| Compound | Space group | Case | Theory | Remark | Result |
|---|---|---|---|---|---|
| a 4-atom Sn cluster on monolayer 1T-SnS2 | - | lowest flat-lying form | r2SCAN+rVV10 | - | smallest Sn-Sn separation within the cluster 3.00 angstrom; shortest interatomic distance to S in the surface 2.51 angstrom; net Bader charge of the cluster 1.38 e; sum of the Hirshfeld spin moments of the cluster atoms 0.0 Bohr magnetons; binding energy of the cluster to the surface, relative to the free cluster in the same frozen geometry (positive if bound) 2.36 eV |
| the reaction RhCp(CO)2* → RhCp(CO)* + CO* on Rh(111) precovered with 5.7 CO per nm² | - | 1.57 nm² cell | harmonic transition-state theory on optB88-vdW//rev-vdW-DF2 | the same calculation in rev-vdW-DF2 missed its lab check on clean surfaces' barriers; may be too fast, as any rise to the separated fragments isn't counted | base-10 logarithm of the forward reaction rate constant in s⁻¹ at 200 °C 12.4; base-10 logarithm of the forward reaction rate constant in s⁻¹ at 300 °C 12.4; base-10 logarithm of the forward reaction rate constant in s⁻¹ at 400 °C 12.5; log10 of the probability of reaction per impinging gas molecule at 300 °C, provided the layer does not block it 0.0 |
| monoclinic hafnium oxide | - | Hf-site In paired with a H interstitial defect, total magnetization (μB): 1 for q = -1, 0 for q = -2, metastable minimum for q = -1 | DFT (r2SCAN) | one charge is never the lowest (negative U); the pair isn't bound at some charges; such values missed their lab check | structural relaxation energy of the q = -1 state from the atomic positions of the q = -2 state 1.51 eV; mean number of phonons emitted (Huang–Rhys factor) on relaxing in charge state -1 from the charge -2 geometry 47; effective harmonic phonon energy of the q = -1 potential energy curve in the -1/-2 configuration coordinate diagram 28 meV; structural relaxation energy of the q = -2 state from the atomic positions of the q = -1 state 2.07 eV; mean number of phonons emitted (Huang–Rhys factor) on relaxing in charge state -2 from the charge -1 geometry 51; effective harmonic phonon energy of the q = -2 potential energy curve in the -1/-2 configuration coordinate diagram 37 meV |
| surface reaction CH3Cl_ads → CH3_ads + Cl_ads on RuAl(110), Al/Ru termination | - | - | rev-vdW-DF2 | - | C-Cl separation at the saddle point for the dissociating bond 2.62 angstrom; imaginary frequency of the transition state (magnitude, rigid slab) 154 cm-1; net Bader charge of the adsorbate at the transition state -0.40 e; ΔE_ZPE‡ for the forward reaction -0.13 eV |
| wurtzite GaN | P63mc | As on N's site next to a vacancy of N, net spin 1 μB at charge +2 and 0 μB at charge +1 | DFT (r2SCAN) | one charge is never the lowest (negative U); one charge would lose its carrier to a band; such barriers missed their lab check, and real ones can be far lower | hole capture barrier E_b (classical, CCD, initial charge state q = +1) 0.18 eV |
| ZrF4 in the amorphous phase | - | reaction Zr(OCH3)2* + 2 F* → Zr vacancy + ZrF2(OCH3)2(g) at a top Zr atom (originally bonded to 6 F), A = 1.39 nm² per surface cell | ωB97M-V//r2SCAN+rVV10 | not checked against measurements; one site of one small amorphous model | energy cost of releasing the etch product from the surface into the gas phase 3.52 eV |
| reaction Ni(iPr-amd)2(g) + 6 SiH2I2(g) → NiSi2(s) + 2 CH3CH(CH3)NC(CH3)NC(CH3)CH3(g) + 4 SiHI3(g) + 5 H2(g) | - | iPr-amd: N,N'-diisopropylacetamidinate | r2SCAN+rVV10//rev-vdW-DF2 | this method missed its lab check, putting depositions too far uphill | ΔE_elec of reaction -0.36 eV; Gibbs free energy of reaction at 200 °C and 1 bar partial pressure of each gas -3.19 eV; Gibbs free energy of reaction at 300 °C and 1 bar partial pressure of each gas -3.68 eV; Gibbs free energy of reaction at 400 °C and 1 bar partial pressure of each gas -4.19 eV |
| tetragonal zirconium silicate (ZrSiO4) | I41/amd | Zr-site Ta | DFT (r2SCAN) | - | number of unpaired electrons (q = +1) 0.0; number of unpaired electrons (q = 0) 1; m_loc(Ta), q = 0, PAW-sphere projection 0.75 Bohr magnetons |
| amorphous Ru80P20 with one Ru atom replaced by Pd | - | arithmetic mean over sites | PBEsol on r2SCAN geometries | not checked against measurements; a learned potential made the glass; sites were chosen for an easy hop of the host's atom | attractive interaction energy with a neighbouring Ru vacancy (negative if repulsive) 0.26 eV; jump barrier into an adjacent ruthenium vacancy 0.76 eV |
| hydroxylated wz-ZnO(0001) (5.6 μ-OH nm⁻²) | - | O atom (in CHO; bonded to C, and to Zn of the surface) of reacted HCOOH (split into OH (on Zn) and CHO (on O and Zn)), adsorption density 0.92 nm⁻² | PBEsol ΔSCF on r2SCAN+rVV10 geometries | not checked against measurements; the slab has an unscreened polarization field; other products may be lower | E_B(O 1s) − E_B(O 1s, O bonded to C in HCOOH gas) -3.40 eV |
| non-crystalline In-Ga oxide of metal composition In:Ga = 1:2 | - | O atom (bonded to 3 In and 1 Ga; 2.75 Å from the defect) at an O vacancy holding two H (charge +2; as one H on metal and a hydroxyl; the missing O was bonded to 2 Ga; nearest metals Ga at 1.8 Å, Ga at 2.0 Å, Ga at 2.7 Å, In at 3.3 Å and In at 3.5 Å) | HSE06 on r2SCAN geometries | such values missed their lab check; a learned potential made the glass | ¹⁷O QCC (C_Q) 3.56 MHz |
| Pca2_1 Hf0.5Zr0.5O2 (101) slab in vacuum (4 cation layers) | - | polar c axis, alternating Hf/Zr planes, (1×2) surface cell, 1 O²⁻ added to the positive face and as many removed from the negative face per 74 Å² | r2SCAN+rVV10 | not checked against measurements; it may have no barrier to the lower form; only metastable; the k-mesh can miss a band edge | EA of the positively polarized surface 2.73 eV; E_vac − E_CBM at the negative polar face 2.71 eV; theoretical E_g (counting any surface states) 3.43 eV |
| non-crystalline In-Zn oxide of metal composition In:Zn = 2:1 | - | O atom (of a hydroxyl; neighbours Zn at 2.02 Å (which has 4 O), Zn at 2.09 Å (4 O), In at 2.33 Å (6 O); H at 0.967 Å; 0.97 Å from the defect) at interstitial H (charge +1; as a hydroxyl; nearest metals Zn at 2.4 Å, Zn at 2.5 Å, Zn at 2.5 Å, In at 2.8 Å and Zn at 2.9 Å), broadening = 1 eV, energy calibrated to expt. ZnO peak | LAK with a full core hole on r2SCAN geometries | not checked against measurements; a learned potential made the glass | O K-edge σ_abs at peak 1 of 2 1.10 Mb; O K-edge absorption cross section at the 2nd of 2 peaks 0.99 Mb |
| lattice diffusion of H in Mo | - | - | r2SCAN+rVV10 | the same calculation in r2SCAN missed its lab check | energy barrier for interstitial H migration 0.17 eV |
| bare rutile SnO2(110) | - | etch step *OH + *OH → *O + H2O(g) (H2O forming from OH and a neighbouring OH; once the site has reacted with 2 HBr), 1.29 nm² cell | HSE06-D3(BJ)//r2SCAN+rVV10 | sensitive to the slab's thickness; the initial surface may have a lower form | theoretical initial thin-slab band gap including surface states 2.32 eV; position of the slab's highest filled level prior to reaction, with the vacuum level set to zero -8.47 eV; slab LUMO energy vs. vacuum before the reaction step -6.16 eV |
| amorphous phase of In-Ga-Zn-O with 3:1:1 cation stoichiometry | - | O atom (of a hydroxyl; neighbours In at 2.17 Å (which has 6 O), In at 2.18 Å (6 O); H at 0.979 Å; 0.98 Å from the defect) at interstitial H (charge -1; as a hydroxyl; nearest metals Ga at 2.6 Å, Ga at 2.7 Å, In at 2.7 Å, In at 2.8 Å and In at 3.2 Å) | LAK on r2SCAN geometries | such values missed their lab check; a learned potential made the glass; metals trap two of the electrons, and in HSE06 such forms are almost never as stable as charge +1 | ¹⁷O QCC (C_Q) -5.58 MHz; asymmetry parameter of the nuclear quadrupole interaction 0.25 |
| tetragonal dititanium nitride (Ti2N) | P42/mnm | Y in solid solution, Δμ_i ≤ 0 and vacancy E_f ≥ 0 as the only bounds on the rich limits, no limits from other compounds | PBEsol on r2SCAN geometries | the same calculation in r2SCAN missed its lab check | equilibrium E_a for Ti-vacancy-assisted diffusion from the ground-state site, Ti-rich 6.15 eV; activation energy for Ti-vacancy-mediated diffusion at equilibrium under N-rich conditions, referenced to the most stable site 3.94 eV |
| amorphous phase of In-Ga-Zn-O with 1:4:1 cation stoichiometry | - | 13 O atoms (those within 4 Å of the defect) at an O vacancy (charge +2; the missing O was bonded to 3 Ga; nearest metals Ga at 1.6 Å, Ga at 2.3 Å, Ga at 3.0 Å, Ga at 3.2 Å and Ga at 3.3 Å) | DFT (r2SCAN) | not checked against measurements; a learned potential made the glass; includes a lasting rearrangement of the glass; without the cell's charged background, about 0.2 eV higher per unit of positive charge | mean initial-state ΔE_B(O 1s) relative to the same atoms with no defect 0.08 eV |
| amorphous phase of In-Ga-Zn-O with 10:1:1 cation stoichiometry | - | In atom (bonded to 5 O; 3.15 Å from the defect) at an O vacancy holding two H (charge 0; as two H on metals; the missing O was bonded to 2 In and 1 Ga; nearest metals In at 1.8 Å, In at 2.1 Å, Ga at 2.9 Å, In at 3.2 Å and In at 3.5 Å) | DFT (r2SCAN) | such values missed their lab check, which had only other elements; a learned potential made the glass | ¹¹⁵In NMR quadrupolar coupling parameter C_Q -250 MHz; asymmetry parameter of the nuclear quadrupole interaction 0.18 |
| bare Ti(0001) substrate | - | ordered monolayer of the phosphonic acid C8H19O3P (R-PO(OH)2 → RPO3H* + ½ H2, R = octyl), 4.49 molecules/nm², 1 per cell | optB88-vdW on rev-vdW-DF2 geometries | not checked against measurements; r2SCAN+rVV10's magnetism here may be an artefact; without spin, though the layer may be magnetic | monolayer formation energy per molecule from the uncoated substrate and the vapor (negative values favorable) -4.87 eV |
| Ir(Me-amd)(CO)2 adsorbed on Ir(111) precovered with 6.2 CH3 per nm² | - | 1.61 nm² cell, Me-amd: N,N'-dimethylacetamidinate | rev-vdW-DF2 | this method missed its lab check on clean surfaces | binding energy to the surface (negative if bound) -1.79 eV; shift in adsorption energy vs. the clean surface (positive if weaker) 1.60 eV |
| gas-phase dissociative ionization e⁻ + VH(NHMe)3 → VH(NHMe)2 + NHMe⁺ (rearranged) + 2 e⁻ | - | - | PBE0-D3(BJ)//ωB97X-D3(BJ) | not checked against measurements | thermochemical reaction threshold ΔE(0 K) 9.11 eV |
| wurtzite aluminum nitride | P63mc | Al-site Tc, charge +2, spin 1, about C3v symmetry, nucleus: Al with 4 N at 1.86 to 1.96 Å, 3.18 Å from the atom with the most spin, mean of 6 alike | DD-PBE0 on HSE06 geometries | - | ²⁷Al quadrupolar coupling constant 8.11 MHz; N↑ − N↓ in the atom's Voronoi cell 0.010 electrons |
| gaseous SiMe2(SiMe3) | - | name: dimethyl(trimethylsilyl)silicon | binary-encounter-Bethe (BEB) theory on G0W0 levels//ωB97X-D3(BJ) | not checked against measurements | electron collisional ionisation rate coefficient in a Maxwellian plasma with kT_e = 2 eV 1.1e-15 m³/s; electron collisional ionisation rate coefficient in a Maxwellian plasma with kT_e = 3 eV 6.9e-15 m³/s; electron collisional ionisation rate coefficient in a Maxwellian plasma with kT_e = 5 eV 3.9e-14 m³/s; electron collisional ionisation rate coefficient in a Maxwellian plasma with kT_e = 10 eV 1.9e-13 m³/s |
| monoclinic gallium oxide | - | Ga-site In paired with O-site S, charge state +1, S = 1/2, at the O site coordinated by 3 Ga (mean bond length 1.91 Å) and the Ga site coordinated by 6 O (mean bond length 2.00 Å), approximately C1 symmetry | PBEsol on HSE06 geometries | this charge is never the stable one | spin population summed over all Ga atoms 0.01 electrons; spin population summed over all In atoms 0.04 electrons; spin population summed over all O atoms 0.53 electrons; spin population summed over all S atoms 0.42 electrons |
| orthorhombic dinickel silicide (Ni2Si) | Pnma | Ni-site Cu, most stable of the symmetry-inequivalent sites | PBEsol on r2SCAN geometries | not checked against measurements | defect formation energy of dissolved Cu, chemical potentials fixed by bulk Cu and bulk Ni 0.81 eV |
| orthorhombic rhodium silicide (RhSi) | Pnma | migration of the C interstitial, along [100], the fastest diffusion direction, p(CH4) = p(H2) = 1 bar, assuming a dilute solution and no compound formation | RPBE + harmonic transition-state theory on rescaled r2SCAN geometries and vibrations | not checked against measurements | common logarithm of the permeability coefficient in atoms per metre per second at 100 °C -43.0; common logarithm of the permeability coefficient in atoms per metre per second at 400 °C -11.4; common logarithm of the permeability coefficient in atoms per metre per second at 800 °C 3.4 |
| protonolysis reaction SiF4(g) + CH3CH(CH3)OH(g) → SiF3OCH(CH3)2(g) + HF(g) | - | - | transition-state theory with Eckart tunneling on PBE0-D3(BJ)//ωB97X-D3(BJ) | the same calculation in ωB97M-V missed its lab check on rates | log10 of the high-pressure-limit rate constant (cm³ molecule⁻¹ s⁻¹) at 100 °C -23.8; log10 of the high-pressure-limit rate constant (cm³ molecule⁻¹ s⁻¹) at 200 °C -21.9; log10 of the high-pressure-limit rate constant (cm³ molecule⁻¹ s⁻¹) at 300 °C -20.6; log10 of the high-pressure-limit rate constant (cm³ molecule⁻¹ s⁻¹) at 400 °C -19.7 |
| a-SiO2 with OH:Si = 1:6 (Si36O75H6 cell) | - | reaction Si-O + H2S → Si-SH + H-O of one molecule with one Si-O bond, with the unreacted molecule near a typical 1.61 Å bond between the Si to be attacked (4 O neighbors) and the leaving O (2 Si neighbors, bond angle 150°) | r2SCAN+rVV10 | the glass is a bond-switching model | d(Si–O) between the attacked and leaving atoms 1.62 angstrom; Si···S separation of the attacked centre and the guest molecule's S 4.71 angstrom; separation of the migrating hydrogen from the molecule-derived sulfur 1.34 angstrom; r(leaving O···transferred H) 3.58 angstrom |
| BPSG with an atomic ratio B:P:Si = 3:2:14 (modeled as Si28B6P4O75) | - | reaction Si-O + H2S → Si-SH + H-O of one molecule with one Si-O bond, arithmetic mean across 3 typical bonds | r2SCAN on r2SCAN+rVV10 geometries | the same calculation in r2SCAN+rVV10 missed its lab check on reaction energies; the glass is a bond-switching model | ΔE_rxn (vs. free molecule + empty glass, negative = favourable) 1.73 eV |
| diamond cubic silicon | Fd-3m | substitutional Au paired with substitutional Ga, charge +1, spin 1/2, about Cs symmetry, nucleus: Si with 4 Si at 2.35 to 2.36 Å, 3.75 Å from the atom with the most spin, mean of 2 alike | r2SCAN on HSE06 geometries | the isotropic part lacks core polarization | isotropic part of the ²⁹Si hyperfine tensor -17.7 MHz; axial component b of the ²⁹Si hyperfine tensor (A∥ = a + 2b) -4.37 MHz |
| SiO2 on Si0.75Ge0.25(110) strained to Si | - | Si dangling bond (backed by three Si, a centre of the Pb family) near the interface, 0.7 Å into the Si0.75Ge0.25 from interface 2, total charge 0, reaction: Si-H + H′2 → Si-H′ + HH′ | RPBE | one path at one site in one model; the same calculation in HSE06 missed its lab check | forward barrier height 2.22 eV; E_a,rev 2.22 eV; energy of reaction (final minus initial state) 0.00 eV |